First-principles data

wurtzite AlN with Mg on 16.7% of the cation sites and Zr on 16.7% of the cation sites, (0001) film at +2% biaxial strain, one quasi-random Al32Mg8Zr8N48 cell, single domain by r2SCAN meta-GGA (remark: not checked against measurements) → 33 component of the piezoelectric stress tensor e 2.95 C m⁻², 31 component of the piezoelectric stress tensor e -0.59 C m⁻², 15 component of the piezoelectric stress tensor e -0.15 C m⁻², clamped-film piezoelectric coefficient e31,f -2.43 C m⁻²
polar orthorhombic (Pca21) ZrO2 with Lu on 3.12% of the cation sites and Ta on 3.12% of the cation sites, stress-free, one quasi-random Zr30LuTaO64 cell, single domain, axis 1 the long one and 3 along the polarization as counted from fluorite by DFT (PBEsol) (remark: not checked against measurements) → 33 component of the piezoelectric stress tensor e -1.54 C m⁻², 31 component of the piezoelectric stress tensor e -1.64 C m⁻², 32 component of the piezoelectric stress tensor e -1.77 C m⁻², 15 component of the piezoelectric stress tensor e -0.26 C m⁻², 24 component of the piezoelectric stress tensor e 0.78 C m⁻²
wurtzite AlN with 8.33% Ga and 8.33% La on the cation sublattice, σ = 0, monodomain, single SQS configuration, Al40Ga4La4N48 by r2SCAN meta-GGA (remark: not checked against measurements) → 33 component of the piezoelectric stress tensor e 1.44 C m⁻², 31 component of the piezoelectric stress tensor e -0.52 C m⁻², 15 component of the piezoelectric stress tensor e -0.46 C m⁻², clamped-film piezoelectric coefficient e31,f -0.98 C m⁻²
Te-substituted Pca2₁ HfO2, 12.5% of cation sites, 0 GPa, Hf28Te4O64 quasirandom supercell, single configuration, single domain, 1-axis on the long axis, 3-axis on the polarization vector as defined from cubic fluorite by r2SCAN meta-GGA (remark: not checked against measurements; functionals disagree widely) → 33 component of the piezoelectric stress tensor e -0.65 C m⁻²
La-doped wurtzite Zn0.67Mg0.33O with La on 8.33% of cation sites and charge-compensating vacancies on 4.17% of cation sites, σ = 0, monodomain, single SQS configuration, Zn26Mg16La4O48 by DFT-LDA (remark: not checked against measurements) → 33 component of the piezoelectric stress tensor e 1.48 C m⁻², 31 component of the piezoelectric stress tensor e -0.69 C m⁻², 15 component of the piezoelectric stress tensor e -0.82 C m⁻², clamped-film piezoelectric coefficient e31,f -1.53 C m⁻²
polar orthorhombic (Pca21) ZrO2 with Ti on 12.5% of the cation sites, (001) film at 0% biaxial strain, one quasi-random Zr28Ti4O64 cell, single domain, axis 1 the long one and 3 along the polarization as counted from fluorite by r²SCAN+rVV10 (remark: not checked against measurements) → 33 component of the piezoelectric stress tensor e -2.87 C m⁻², 31 component of the piezoelectric stress tensor e -4.31 C m⁻², 32 component of the piezoelectric stress tensor e -3.35 C m⁻², 15 component of the piezoelectric stress tensor e -0.52 C m⁻², 24 component of the piezoelectric stress tensor e 0.64 C m⁻²
polar orthorhombic (Pca21) ZrO2 with Be on 3.12% of the cation sites and compensating vacancies on 1.56% of the O sites, (111) film at 0% biaxial strain, one quasi-random Zr31BeO63 cell, single domain, axis 1 the long one and 3 along the polarization as counted from fluorite by r2SCAN meta-GGA (remark: not checked against measurements; functionals disagree widely) → 33 component of the piezoelectric stress tensor e -2.21 C m⁻²
wurtzite AlN with 12.5% Zn and 12.5% Sn on the cation sublattice, σ = 0, monodomain, single SQS configuration, Al36Zn6Sn6N48 by DFT-LDA (remark: not checked against measurements) → 33 component of the piezoelectric stress tensor e 1.56 C m⁻², 31 component of the piezoelectric stress tensor e -0.68 C m⁻², 15 component of the piezoelectric stress tensor e -0.41 C m⁻², clamped-film piezoelectric coefficient e31,f -1.18 C m⁻²